DFT results

ordered Ba₁.₅Ca₀.₅LaNbO₆ [Pm] / BLYP (remark: doubtful: it includes the strain energy of another functional's geometry) / formation energy -3.2 eV/atom
ScIn2AlN4 [Amm2], Cd substituting for Sc, 1 in 4 / optB88-vdW (remark: doubtful: it includes the strain energy of another functional's geometry) / substitution energy 6.0 eV
Ti₅Si₄ [P4₁2₁2] / r²SCAN+SOC / density of states within about 0.4 eV of the Fermi level 0.598 states/eV per atom
Y₄RuNi₃ [P4/mmm] / N12 / density of states within about 0.4 eV of the Fermi level 0.583 states/eV per atom